DFT results

## AgCuAl2Te4 [I-42m]
r2SCAN meta-GGA results
computed Eg: 1.0 eV

## HfZrBiSb [P-3m1], (11-20) surface, 8.2 Å film
r2SCAN meta-GGA results
work function φ: 4.4 eV

## CaIrPtSi2 [P4/nmm]
optB86b-vdW results
remark: doubtful: it includes the strain energy of another functional's geometry
formation energy per atom: -0.9 eV per atom

## In7Te10 [R32], point defect Ti_In (site 1 of 3), 1 in 14
DFT (PBEsol) results
energy of substitution: 0.9 eV

## ScTi2Co3 [P4/mmm]
r2SCAN meta-GGA results
DOS within ~0.4 eV of EF: 0.441 states/eV per atom
spin polarization around the Fermi energy: 65.22 %
largest on-site spin moment: 1.311 μ_B

## Y3UBi4 [Pm-3m]
r2SCAN meta-GGA results
magnetic moment per atom: 0.4 μB per atom

## Th7Te12 [P-6], neutral point defect N_i, 38-atom cell
r2SCAN meta-GGA results
maximum host-atom displacement Δr_max: 0.379 angstrom

## Sn2SSe3 [Cm], two-dimensional structure, 2 layers
GW (G0W0 from PBE) results
computed minimum direct band gap: 1.861 eV

## LaRhPd2Al4 [R-3m], neutral point defect Pd_Rh, 32-atom cell, from the pure elements
DFT (PBEsol) results
energy of formation: 0.3 eV

## HfTiMo2N4 [C2/m], (010)-oriented surface, 5.8 Å film
r2SCAN meta-GGA results
DOS within ~0.2 eV of EF: 0.400 states/eV per atom

## AgCu4AuSn2 [Amm2], point defect Zn_Ag, 1 in 4
PET-MAD-S 1.6 (machine-learned potential) results
energy of substitution: -0.2 eV

## Sc2Pd3Au4 [C2/m], (100)-oriented surface, 8.6 Å film
r2SCAN meta-GGA results
computed Eg: 0.0 eV

## A15 Nb3Au, point defect Sc_Nb, 1 in 24
GAM results
energy of substitution: -0.1 eV

## YGa2Sb [P4/mmm], point defect Al_Sb, 1 in 8
DFT (PBEsol) results
energy of substitution: 0.2 eV

## Ni3In [Pm-3m], Ru substituting for In, 1 in 8
r2SCAN-L results
DOS within ~0.4 eV of EF: 0.975 states/eV per atom
spin polarization around the Fermi energy: -20.68 %
total magnetization of the cell: 5.643 μ_B
largest on-site spin moment: 0.709 μ_B

## Ag4Cu, (0001) film, about 11 Å thick ({111} on the underlying cubic axes), with Li for the outermost Ag
DFT-LDA results
computed Eg: 0.0 eV